Simulation summary

hexagonal KSnAs (space group P6_3mc, no. 186); hybrid DFT (HSE06); calculated min. direct gap: 0.99 eV
Ca2Si (space group Fm-3m); DFT (r2SCAN); net magnetic moment μ: 0.00 Bohr magnetons per atom